Within LAK on r²SCAN geometries, an In atom (bonded to 5 O; 2.64 Å from the defect) at interstitial H (charge -1; as a hydroxyl; nearest metals In at 2.6 Å, In at 2.6 Å, In at 2.8 Å, In at 2.9 Å and Zn at 2.9 Å) in amorphous In-Ga-Zn-O (In:Ga:Zn = 10:1:1) (remark: such values missed their lab check, which had only other elements; a learned potential made the glass; metals trap two of the electrons, and in HSE06 such forms are almost never as stable as charge +1; includes a lasting rearrangement of the glass) is found to have a quadrupole coupling C_Q of ¹¹⁵In of 231 MHz.
An In atom (bonded to 6 O; 3.77 Å from the defect) at interstitial H (charge -1; as H on metal; nearest metals In at 1.7 Å, Ga at 2.6 Å, In at 2.8 Å, In at 3.0 Å and In at 3.4 Å) in amorphous In-Ga oxide (In:Ga = 2:1) was studied in HSE06 on r²SCAN geometries (remark: such values missed their lab check, which had only other elements; a learned potential made the glass; usually not the lowest form at this charge; includes a lasting rearrangement of the glass), where its quadrupole coupling C_Q of ¹¹⁵In equals 186 MHz.
An In atom (bonded to 5 O; to 6 O without the defect; 3.92 Å from the defect) at an O vacancy holding one H (charge -1; as H on metal; the missing O was bonded to 4 In; nearest metals In at 1.9 Å, In at 2.0 Å, In at 2.3 Å, In at 2.9 Å and Zn at 3.7 Å) in In-Zn-O in the amorphous phase (In:Zn at. ratio 5:1) was studied in LAK on r²SCAN geometries (remark: such values missed their lab check, which had only other elements; a learned potential made the glass; it may ionize in a larger cell; metals trap two of the electrons, and in HSE06 such forms are almost never as stable as charge +1), where its quadrupole coupling C_Q of ¹¹⁵In equals -283 MHz.
Within HSE06 on r²SCAN geometries, an In atom (bonded to 6 O at 2.14 to 2.27 Å) in In-Zn-O in the amorphous phase (In:Zn at. ratio 2:1) (melt-quench model no. 6, without defects) (remark: such values missed their lab check, which had only other elements; a learned potential made the glass) is found to have a quadrupole coupling C_Q of ¹¹⁵In of -138 MHz.
An In atom (bonded to 6 O; 3.41 Å from the defect) at interstitial H (charge -1; as H on metal; nearest metals In at 1.9 Å, In at 2.0 Å, In at 2.9 Å, In at 3.3 Å and In at 3.4 Å) in am-In2O3 was studied in HSE06 on r²SCAN geometries (remark: such values missed their lab check, which had only other elements; a learned potential made the glass; the structure isn't a minimum in HSE06; usually not the lowest form at this charge), where its quadrupole coupling C_Q of ¹¹⁵In equals 111 MHz.
An In atom (bonded to 6 O; 3.53 Å from the defect) at an O vacancy holding two H (charge 0; as two H on metals; the missing O was bonded to 4 In; nearest metals In at 2.1 Å, In at 2.2 Å, In at 2.4 Å, In at 2.6 Å and In at 3.8 Å) in amorphous In-Ga-Zn-O (In:Ga:Zn = 3:1:1) was studied in HSE06 on r²SCAN geometries (remark: such values missed their lab check, which had only other elements; a learned potential made the glass; the structure isn't a minimum in HSE06), where its quadrupole coupling C_Q of ¹¹⁵In equals 266 MHz.